{"formula": "Mo2Si4TiZr", "sg": "Pmm2", "xc": "DFT-PBE", "formation energy [eV atom⁻¹]": -0.34}
{"formula": "O3Y2", "sg": "R-3c", "xc": "DFT-PBEsol", "formation energy [eV atom⁻¹]": -3.60, "expt.": "O3Y2 (C): formation enthalpy -1905.3 kJ/mol (298 K)"}